DFT results

In₃PtPd₁₂ (P4/mmm)
functional: r2SCAN
unscreened Drude plasma energy: 3.67 eV
unscreened plasma energy (minimum over polarisation directions): 2.99 eV
plasmonic FOM (−Re ε/Im ε) at 633 nm: 0.45
solar absorptance of an opaque sample: 32 %
visible light transmittance of a 10 nm film: 23 %
hyperbolic spectral bandwidth Δ(ħω): 0.00 eV

IrMn₃V₄ (Pmmm)
functional: r2SCAN
Re(ε) at 633 nm: 1.7
ε2 at 633 nm: 22